Simulation summary

hybrid DFT (HSE06) run on h-BN (space group P63/mmc), vacancy of N, at the measured lattice, charge 0, spin 1/2, about Cs symmetry, nucleus: B with 2 N at 1.46 to 1.48 Å, 2.42 Å from the atom with the most spin, mean of 2 alike (remark: in a test radical the isotropic part was over 25% off the all-electron value) finished: boron-11 hyperfine tensor eigenvalue closest to zero = 33.8 MHz, boron-11 HFC principal value (second largest in magnitude) = 37.6 MHz, ¹¹B principal hyperfine component A_zz (largest in magnitude) = 70.4 MHz, core contribution to A_iso(¹¹B) = -11.3 MHz